Computed values

r2SCAN+rVV10 predicts that the Mo/o-Hf₀.₅Zr₀.₅O₂/Mo stack in short circuit ((001)-oriented Pca2_1 film, (110)-oriented metal) (8 cation layers thick, ordered cation sublattice, bcc Mo matched to the film's in-plane cell, single-domain model with abrupt interfaces, polarization taken relative to cubic fluorite, Al-substituted first electrode plane at the top interface) (remark: not checked against measurements; an electrode reconstructed; such voltages were far off in lab checks, mostly with the wrong sign) has a built-in potential V_bi (n-type Schottky barrier at the top electrode minus that at the bottom, at D = 0) of -0.60 V.